Simulation summary

When a pair made of a Sr dopant on a Hf site and a H interstitial in HZO in Pc (polar orthorhombic phase, Hf and Zr in alternate (001) planes, charge -1, C1 symmetry, local vibrational mode: the highest of 2, mainly a stretch of O-H) is calculated with RPBE at r²SCAN's lattice, the harmonic vibrational frequency is 3526 1/cm.
When a pair made of Au at a substitutional site and a H interstitial in diamond cubic silicon (net magnetization 1 μB (q = +1), 2 μB (q = 0)) is calculated with HSE06 (remark: the spin is unsure; such values missed their lab check), the emission linewidth at 0 K for electron capture by the +1 charge state is 0.11 eV and the emission FWHM at 0 K for hole capture in charge state 0 is 0.10 eV.
We ran scalar-relativistic ωB97M-V on an isolated pair of neutral Zn and In atoms (lowest electronic state found, relative to the separate atoms) (remark: not checked against measurements) and found that its V(r = 1.3 Å) is 43.67 eV, its V(r = 1.4 Å) is 28.70 eV, its V(r = 1.5 Å) is 19.03 eV, its V(r = 1.6 Å) is 12.64 eV, its V(r = 1.8 Å) is 5.585 eV and its V(r = 2 Å) is 2.364 eV.
We ran PBEsol at r²SCAN's lattice on a pair made of a Ge dopant on an Al site and a N dopant on an O site in α-alumina (charge 0, C1 symmetry, local vibrational mode: the only one) (remark: its lab check passed, but had no case like this) and found that its harmonic vibrational frequency is 925 1/cm.